First-principles data

Calculations on the cubic YScIrNi(110) surface (space group F$\bar{4}$3m) (6.9 Å film) with HISS yield an electron work function of 3.6 eV.
With r2SCAN+SOC, we obtain for the tetragonal Sc$_{3}$HfCu$_{2}$(110) surface (space group P4/mmm) (4.5 Å film) an electron work function of 3.3 eV.